- orthorhombic MoTaS4 [Pmmn, No. 59]: r²SCAN+D3(BJ) calculated band gap 0.00 eV
- WMo2Te6 [C2/m]: r²SCAN+rVV10 DOS within ~0.2 eV of EF 0.547 states/eV per atom